| formula | symmetry | theory | result |
|---|---|---|---|
| KBa3NpS6 | R-3c | r2SCAN+rVV10 | electron mass (in the ab plane) 4.4 m_e; electron mass (along c) 4.9 m_e |
| orthorhombic Sr$_3$Ag$_4$Au$_4$ intermetallic | Immm | r2SCAN meta-GGA | reflectance (450 nm) 48 %; reflectance (550 nm) 55 %; reflectance (633 nm) 58 %; reflectance (650 nm) 59 % |
| rhombohedral Pt$_3$Se$_2$ (platinum selenide) | R32 | r2SCAN meta-GGA | plasma frequency 3.47 eV; rms Fermi velocity 4.42 ×10⁵ m/s; resistivity times mean free path 20.4 ×10⁻¹⁶ Ω m²; lowest plasma frequency 3.29 eV; highest plasma frequency 3.81 eV; resistivity times mean free path along best axis 17.3 ×10⁻¹⁶ Ω m² |
| tetragonal Mn$_5$ZnGa$_4$ intermetallic | P4/mmm | r2SCAN meta-GGA | bulk modulus 92 GPa |
| YAuS2 | P63/mmc | r2SCAN+rVV10 | field gradient Vzz (Y) 2.45 ×10²¹ V/m²; field gradient's asymmetry (Y) 0.00; field gradient Vzz (S) 7.27 ×10²¹ V/m²; field gradient's asymmetry (S) 0.00; quadrupole coupling size (S) 12.2 MHz; highest NQR line (S) 6.10 MHz |
| orthorhombic C$_3$H$_7$NO$_2$ | P2$_1$2$_1$2$_1$ | r2SCAN+rVV10 | distance to the next valence band 0.00 eV |
| orthorhombic BaMg$_2$Ni intermetallic | Cmcm | r2SCAN meta-GGA | wavelength (dip in reflectance) 600 nm; reflectance (dip in reflectance) 57 % |
| triclinic TcH$_3$C$_2$O$_2$Cl$_2$ | P-1 | r2SCAN+rVV10 | hole mass (at 12° from [01−1]) 3.9 m_e; hole mass (at 5° from [011]) 6.8 m_e; hole mass (at 5° from the normal to the bc plane) 20 m_e |
| orthorhombic FrNaHgTe$_2$ (francium sodium mercury telluride) | Cmme | r2SCAN+rVV10 | mean Bader charge (Fr) 0.79 e; mean Bader charge (Na) 0.82 e; mean Bader charge (Hg) 0.04 e; mean Bader charge (Te) -0.82 e |
| β-calcium borohydride | P4$_2$/m | r2SCAN shifted to the HSE06 gap | onset of direct absorption at 1 per μm 6.83 eV; theoretical onset above band gap 0.26 eV; onset of direct absorption at 10 per μm 7.13 eV; direct absorption at 589 nm 0.00 per μm; efficiency of an ideal solar cell 0.5 μm thick by direct absorption 0.0 % |
| rhombohedral Ba$_2$Mg$_{17}$ intermetallic | R-3m | r2SCAN meta-GGA | interband ε2 (0.5 eV) 101; interband ε2 (0.75 eV) 56; interband ε2 (1 eV) 50; interband ε2 (1.25 eV) 43; interband ε2 (1.5 eV) 36; interband ε2 (2 eV) 15 |
| orthorhombic W$_3$Mo$_2$Cr intermetallic | Cmmm | r2SCAN meta-GGA | states at the Fermi level per eV per atom of its element (W 5d) 0.25; states at the Fermi level per eV per atom of its element (Mo 4d) 0.47; states at the Fermi level per eV per atom of its element (Cr 3d) 0.72 |
| tetragonal CuAl intermetallic | P4/mmm | r2SCAN meta-GGA | resistivity times mean free path along worst axis 10.8 ×10⁻¹⁶ Ω m² |
| hexagonal Ca$_3$AuGa$_3$Ge$_2$ (calcium gold gallium germanide) | P-62m | r2SCAN meta-GGA | mean Bader charge (Ca) 1.36 e; mean Bader charge (Au) -1.35 e; mean Bader charge (Ga) 0.00 e; mean Bader charge (Ge) -1.36 e |
| tetragonal ZrMn$_3$Pt$_{12}$ intermetallic | P4/mmm | r2SCAN meta-GGA | nearest neighbours (Mn–Pt) 2.75 Å; nearest neighbours (Pt–Pt) 2.76 Å; nearest neighbours (Zr–Pt) 2.79 Å |
| triclinic Rb$_2$IF$_5$ | P-1 | r2SCAN meta-GGA | electron mass (at 11° from [110]) 4.1 m_e; electron mass (at 4° from [101]) 5.6 m_e; electron mass (at 7° from [1−1−1]) 8.7 m_e |
| orthorhombic YbCd$_3$O$_4$ (ytterbium cadmium oxide) | Cmmm | r2SCAN meta-GGA | states at Fermi level with spin-orbit coupling 0.65 per eV per atom |
| monoclinic Mo$_2$Rh$_2$Pt$_5$ intermetallic | C2/m | r2SCAN meta-GGA | elastic constant (C11) 440 GPa; elastic constant (C12) 232 GPa; elastic constant (C13) 172 GPa; elastic constant (C22) 411 GPa; elastic constant (C23) 227 GPa; elastic constant (C33) 459 GPa |
| monoclinic Na$_2$HTeSO$_5$F$_3$ | P2$_1$/c | r2SCAN meta-GGA | bulk modulus 34 GPa |
| monoclinic ScAm$_2$NbO$_6$ (scandium americium niobium oxide) | P2$_1$/c | r2SCAN meta-GGA | formation energy -3.29 eV per atom |
| Ca2LaS3 | Immm | r2SCAN meta-GGA | elastic constant (C44) 31.7 GPa; elastic constant (C55) 67.0 GPa; elastic constant (C66) 32.7 GPa |
| orthorhombic Sr$_3$Rh$_6$As$_5$ (strontium rhodium arsenide) | Pmmn | r2SCAN meta-GGA | electrons per atom (filled shells, Rh 4d) 8.4; band centre from the Fermi level (filled shells, Rh 4d) -2.83 eV; electrons per atom (filled shells, As 4s) 1.6; band centre from the Fermi level (filled shells, As 4s) -11.94 eV; electrons per atom (filled shells, As 4p) 3.7; band centre from the Fermi level (filled shells, As 4p) -4.20 eV |
| tetragonal Ni$_4$Pd$_3$Pt intermetallic | I4/mmm | r2SCAN meta-GGA | volume 13.0 Å³ per atom |
| rhombohedral Rb$_2$HgSnBr$_6$ (rubidium mercury tin bromide) | R-3 | HSE06 hybrid DFT | theoretical least direct gap 1.84 eV; theoretical band gap with spin-orbit coupling 1.03 eV; theoretical least direct gap with spin-orbit coupling 1.82 eV |
| trigonal BaNiIrO$_6$ (barium nickel iridium oxide) | P312 | HSE06 hybrid DFT | theoretical band gap 1.75 eV |
| C20H30N10P2PtS2 | P-1 | r2SCAN+rVV10 | nearest neighbours (C–H) 1.08 Å; nearest neighbours (C–N) 1.33 Å; nearest neighbours (C–S) 1.74 Å; nearest neighbours (C–P) 1.85 Å; nearest neighbours (Pt–P) 2.28 Å |
| monoclinic Rb$_3$NpO$_4$(OH)$_2$·H$_2$O | P2$_1$/c | r2SCAN meta-GGA | bulk modulus 29 GPa |
| orthorhombic AgSc$_2$InTe$_4$ (silver scandium indium telluride) | Cmcm | r2SCAN+rVV10 | electrons per atom (filled shells, In 5p) 1.2; electrons per atom (filled shells, Te 5s) 1.8; band centre from the Fermi level (filled shells, Te 5s) -11.84 eV; electrons per atom (filled shells, Te 5p) 4.6; band centre from the Fermi level (filled shells, Te 5p) -3.33 eV |
| tetragonal VCu$_4$Au$_5$ intermetallic | P4/mmm | r2SCAN meta-GGA | formation energy -0.07 eV per atom |
| monoclinic Na$_3$Ca$_2$PaTe$_6$ (sodium calcium protactinium telluride) | C2/m | r2SCAN+rVV10 | volume 31.8 Å³ per atom |
| tetragonal CaRuIrAs$_2$ (calcium ruthenium iridium arsenide) | I-4m2 | r2SCAN meta-GGA | plasma frequency 3.94 eV; rms Fermi velocity 5.49 ×10⁵ m/s; resistivity times mean free path 18.2 ×10⁻¹⁶ Ω m²; lowest plasma frequency 3.88 eV; highest plasma frequency 4.04 eV; resistivity times mean free path along best axis 16.2 ×10⁻¹⁶ Ω m² |
| orthorhombic Y$_3$Pt$_4$Sn$_4$ intermetallic | Immm | r2SCAN meta-GGA | interband ε2 (3 eV) 13; interband ε2 (5 eV) 8.6 |